Calculated properties

## indium(III) antimonide (InSb) [F-43m], interstitial copper at an intrinsic stacking fault on the (111) plane, net charge +1 e
PBEsol on rescaled r2SCAN geometries (VASP) results
remark: not checked against measurements; a relaxation didn't converge; uncertain by about 0.005 eV from the potential step across the fault
minimum segregation energy over sites in the planar fault, for the side of the polar fault on which the defect has the lower energy, negative if bound to the fault: -0.056 eV

## cyclo[CH(SiCl2)CHCHCHCH](ad) → C5H5(ad) + SiCl2(ad) step on the Si termination of C49-TiSi2(021) (unit cell with a < c < b)
harmonic transition-state theory on optB88-vdW//rev-vdW-DF2 results
remark: the same calculation in rev-vdW-DF2 missed its lab check on barriers
lg(k_fwd/s⁻¹) at 200 °C: 7.3
lg(k_fwd/s⁻¹) at 300 °C: 8.4
lg(k_fwd/s⁻¹) at 400 °C: 9.2
log10 of the reverse reaction rate per site in s⁻¹ at unit coverages and 300 °C: 7.3

## gaseous SeF, name: selenium monofluoride
r2SCAN-D4//ωB97X-D3(BJ) results
remark: not checked against measurements
vertical IP: 9.81 eV
adiabatic ionization energy (AIE): 9.74 eV
VEA: 2.03 eV
first VDE of the corresponding monoanion: 2.27 eV

## tetragonal (P42/nmc) Hf0.5Zr0.5O2 with Ba on 3.12% of the cation sites and compensating vacancies on 1.56% of the O sites, clamped to the polar phase's (111) plane at -3% biaxial strain, in its own lowest orientation, one quasi-random Zr16Hf15BaO63 cell
r2SCAN+rVV10 results
remark: the tetragonal cell is distorted, and is tetragonal only on average
CN_eff(O): 3.2
average bond length of O: 2.128 Å